First-principles data

gas-phase reaction CoH(PF3)4 → CoH(PF3)3 + PF3
functional: PBE0-D3(BJ)
remark: the same calculation in ωB97M-V missed its lab check
enthalpy change for the reaction at 298 K: 197.2 kJ/mol
entropy of reaction at 298 K and 1 bar: 205 J/(mol K)

In-Ga-Zn oxide (amorphous, 4:2:3 metal atomic ratio), O atom (bonded to 1 In and 2 Ga; 2.59 Å from the defect) at interstitial H (charge +1; as a hydroxyl; nearest metals Ga at 2.4 Å, In at 2.7 Å, Ga at 2.8 Å, In at 2.8 Å and In at 2.8 Å)
functional: LAK on r2SCAN geometries
remark: such values missed their lab check; a learned potential made the glass
nuclear quadrupole coupling constant C_Q of ¹⁷O: 5.65 MHz